Simulation summary

| formula | space group | method | ΔHf [eV per atom] |
|---|---|---|---|
| ordered KBr₀.₅I₀.₅ | P4/mmm, #123 | WC | -1.82 |
| ScAlN2 | Cm | SevenNet-0 (machine-learned potential) | -1.50 |